Computed values

Within G0W0@ωB97X-D3(BJ)//ωB97X-D3(BJ), gaseous Ir(MeCp)2 (name: bis(methylcyclopentadienyl)iridium) (remark: not checked against measurements) is found to have an ionization energy of occupied level 19, counted from the highest, degenerate levels grouped of 13.5 eV, an ionization energy of occupied level 20, counted from the highest, degenerate levels grouped of 13.7 eV, an ionization energy of occupied level 21, counted from the highest, degenerate levels grouped of 14.2 eV, an ionization energy of occupied level 22, counted from the highest, degenerate levels grouped of 14.4 eV, an ionization energy of occupied level 23, counted from the highest, degenerate levels grouped of 14.8 eV and an ionization energy of occupied level 24, counted from the highest, degenerate levels grouped of 16.6 eV.
Within r2SCAN-D4/SMD//B3LYP-D4, the attack by the O atom of aqueous NH2OH on Ta2O5 (modeled by the TaO(OH)2-OTaO(OH)2 cluster) with rupture of the Ta–O bond (3 further explicit waters, etchant at 1 mol/L, a path on which the metal first binds the new group) (remark: this method missed its lab check; the change with temperature is unreliable; the metal has fewer neighbors than in many solids, so may react far more easily than its film; the metal may hold too few waters; ωB97M-V's barriers on metals are below measured ones; forms with a further bridge, which can be much lower, were left out) is found to have a log10 of the per-bond transition state theory rate in s⁻¹ at 80 °C in 1 M etchant of 3.7.